Simulation summary

Task: estimate the r2SCAN result for Cs3K2NaAs2 (C2/m).
Answer: E_form -0.4 eV/atom

Q: What does HSE06+D3(BJ) give for tetragonal NbSiSe (P4/nmm) (remark: doubtful: it includes the strain energy of another functional's geometry)?
A: The E_form is -0.8 eV/atom.

Q: What does mBEEF give for tetragonal Ti4RuFe3 (P4/mmm) (remark: doubtful: it includes the strain energy of another functional's geometry)?
A: The E_form is -0.5 eV/atom.

Q: What does MACE-MPA-0 (machine-learned potential) give for rhombohedral PbZrO3 (R3c)?
A: The E_form is -2.6 eV/atom.

Q: What does HSE06 give for rhombohedral Ta3W (R-3m) (remark: doubtful: it includes the strain energy of another functional's geometry)?
A: The E_form is 0.0 eV/atom.

Q: What does PET-OMat-S (machine-learned potential) give for orthorhombic TiBr2I (Ama2) (remark: doubtful: it includes the strain energy of another functional's geometry)?
A: The E_form is -1.2 eV/atom.

Task: estimate the r2SCAN+SOC result for Ti4C2SbP (P-6m2) (remark: doubtful: it includes the strain energy of another functional's geometry).
Answer: E_form -1.0 eV/atom

Task: estimate the MACE-MPA-0 (machine-learned potential) result for cubic Fe5Si3 (Im-3m).
Answer: E_form -0.4 eV/atom
Experimentally, Fe5Si3 (P63/mcm) has a formation enthalpy of -244.8 kJ/mol.

Task: estimate the PET-OMat-S (machine-learned potential) result for monoclinic Zr2CoGa (P2_1/m) (remark: doubtful: it relaxed to a cell whose proportions differ from the given one's by over 8%).
Answer: E_form -0.5 eV/atom

Task: estimate the vdW-DF result for orthorhombic La2Ni3 (Cmce) (remark: doubtful: it includes the strain energy of another functional's geometry).
Answer: E_form -0.3 eV/atom

Task: estimate the optB88-vdW result for trigonal Sc9Bi3C2N (P-3m1) (remark: doubtful: it includes the strain energy of another functional's geometry).
Answer: E_form -0.9 eV/atom

Task: estimate the rev-vdW-DF2 result for monoclinic SnGe3S4Se2Te2 (Cm).
Answer: E_form -0.2 eV/atom

Task: estimate the r2SCAN result for trigonal Pd2NiTe6 (P-31m).
Answer: E_form -0.3 eV/atom

Task: estimate the PBEsol result for Y3PdZn3Ge2 (P-62m).
Answer: E_form -0.8 eV/atom

Task: estimate the MS-B86bl result for Ag2SiSTe2 (Cmc21).
Answer: E_form -0.1 eV/atom

Task: estimate the LDA result for rhombohedral AlSiTe (R-3m) (remark: doubtful: it includes the strain energy of another functional's geometry).
Answer: E_form -0.2 eV/atom

Task: estimate the PBEsol result for hexagonal HfTiSi (P-62m).
Answer: E_form -0.8 eV/atom

Task: estimate the r2SCAN result for monoclinic Ir3PtCu4 (C2/m).
Answer: E_form 0.1 eV/atom

Q: What does HSE06 give for orthorhombic Na2LiBa3SbBi2 (Amm2)?
A: The E_form is -1.0 eV/atom.

Q: What does LDA give for Ge7C (P-43m)?
A: The E_form is 0.3 eV/atom.

Q: What does HSE06+D3(BJ) give for orthorhombic Mo2NbVSe8 (Pmm2)?
A: The E_form is -0.8 eV/atom.

Task: estimate the LDA result for rhombohedral Zr2GaN (R3m) (remark: doubtful: it includes the strain energy of another functional's geometry).
Answer: E_form -1.4 eV/atom

Q: What does revTPSS give for monoclinic IrPt2PdSi4 (Pm) (remark: doubtful: it includes the strain energy of another functional's geometry)?
A: The E_form is -0.7 eV/atom.

Q: What does PET-OMAD-S+D3(BJ) (machine-learned potential) give for rhombohedral Al2SnBr6 (R3)?
A: The E_form is -1.1 eV/atom.